r2SCAN meta-GGA predicts that La2SiO5 [P21/c] has an αa (300 K) of 8.7 ×10⁻⁶ K⁻¹, an axial thermal expansivity (1/b)(db/dT) at 300 K of -1.7 ×10⁻⁶ K⁻¹ and a linear thermal expansion coefficient along the c axis at 300 K of 9.5 ×10⁻⁶ K⁻¹.
r2SCAN meta-GGA gives Ge3 O8 Sn1 [Immm] an αa (300 K) of 2.4 ×10⁻⁶ K⁻¹, an axial thermal expansivity (1/b)(db/dT) at 300 K of 5.5 ×10⁻⁶ K⁻¹ and a linear thermal expansion coefficient along the c axis at 300 K of 9.4 ×10⁻⁶ K⁻¹.
r2SCAN meta-GGA gives Ag2AlBSe4 [I-4] an αa (300 K) of 18.6 ×10⁻⁶ K⁻¹, an axial thermal expansivity (1/b)(db/dT) at 300 K of 18.6 ×10⁻⁶ K⁻¹ and a linear thermal expansion coefficient along the c axis at 300 K of -14.2 ×10⁻⁶ K⁻¹.
r2SCAN meta-GGA gives polar orthorhombic HfO2 [Pca2_1] an αa (300 K) of 8.7 ×10⁻⁶ K⁻¹, an axial thermal expansivity (1/b)(db/dT) at 300 K of 5.5 ×10⁻⁶ K⁻¹ and a linear thermal expansion coefficient along the c axis at 300 K of 6.5 ×10⁻⁶ K⁻¹. In the lab, HfO2 (monoclinic, baddeleyite type, P21/c) shows a linear thermal expansion coefficient of 5.85 10⁻⁶/K. In the lab, HfO2 (phase not stated) shows a linear thermal expansion coefficient of 6.5 10⁻⁶/K (298 to 573 K, typical insulator ceramic).